Simulation summary

| Formula | Space group | System | Method | Onset of strong absorption (10 per μm) [eV] | Reflectance at 589 nm [%] | Refractive index at 589 nm | Extinction coefficient at 589 nm | Refractive index at 193 nm | Extinction coefficient at 193 nm | expt. |
|---|---|---|---|---|---|---|---|---|---|---|
| KAlSe₂ | #140 | +2.4% isotropic strain within the (001) plane | B3LYP | 5.088 | 13.33 | 2.150 | 0.000 | 3.052 | 1.644 | - |
| Ba₃ZnSe₄ | #167 | +1.6% [0001] uniaxial strain, lateral dimensions fixed | DFT (r2SCAN) | 3.356 | 18.39 | 2.502 | 0.000 | 2.002 | 2.019 | - |
| Bi2S3 | P21/m | - | DFT (r2SCAN) | 2.228 | 38.07 | 4.200 | 0.298 | 1.011 | 1.554 | - |
| magnesium orthosilicate (Mg₂SiO₄) | #164 | -2.25% [1-100] uniaxial strain, lateral dimensions fixed | HSE12s | 8.288 | 5.210 | 1.591 | 0.000 | 1.718 | 0.000 | unstrained Mg2SiO4 (olivine): refractive index 1.651 (at 589 nm, mean index) |
| PICl₆ | #113 | under an applied pressure of 8 GPa | r2SCAN+D3(BJ) | 3.315 | 16.00 | 2.334 | 0.000 | 1.583 | 0.668 | - |
| In₃GaAs₃P | #8 | - | M06-2X | 3.699 | 21.82 | 2.753 | 0.000 | 3.323 | 1.420 | - |
| In₂CS | #122 | uniaxial strain ∥ [110]: +4.5% | DFT-PBEsol | 2.144 | 30.49 | 3.404 | 0.442 | 1.728 | 1.963 | - |
| CsRbO₈BrCl | #160 | - | hybrid DFT (HSE06) | 7.442 | 4.418 | 1.532 | 0.000 | 1.710 | 0.006 | - |
| FrLiHgSe₂ | #119 | - | r2SCAN0 | 3.295 | 17.59 | 2.445 | 0.000 | 2.670 | 0.907 | - |
| rhombohedral sulfur | - | -0.75% isotropic strain within the (11-20) plane | GW (G₀W₀@PBEsol) | 4.624 | 16.15 | 2.344 | 0.000 | 2.289 | 1.480 | unstrained S (orthorhombic, Fddd): refractive index 2.04 (at 589 nm, anisotropic crystal) |
| double perovskite strontium aluminum tantalate | #225 | uniaxial strain ∥ [110]: -1% | TPSSh | 5.312 | 11.92 | 2.054 | 0.000 | 1.893 | 1.417 | - |
| Fr3KBrCl3 | Amm2 | - | mBEEF | 5.972 | 5.351 | 1.602 | 0.000 | 1.926 | 0.226 | - |